Li4NH (I41/a), C substituting for N, 1 in 10 by r2SCAN => lattice parameter a 4.854 Å, lattice constant c 9.879 Å, average bond length at the dopant site (8 nearest neighbors) 2.137 Å, relative change in volume per atom 1.366 %
PbSn2O3 (P21/m) by PBE+D3(BJ) => lattice parameter a 4.842 Å, b-axis lattice constant 3.906 Å, lattice constant c 11.70 Å